Compound, Symmetry, Method, Remark, ΔH_f [eV atom⁻¹]
VW3S2Se6, #6, rev-vdW-DF2, doubtful: it includes the strain energy of another functional's geometry, -0.67